First-principles data

Calculations on rhombohedral TiSiC₂ (space group R3m) with r²SCAN (remark: without LO-TO splitting) yield a highest optical phonon frequency at Γ of 827 cm⁻¹.